- Al6GaN3P4 in R3m, #160: r2SCAN cell parameter a 3.544 angstrom, lattice parameter c 61.80 angstrom, density 2.945 g cm⁻³, average nearest-neighbor distance 2.091 angstrom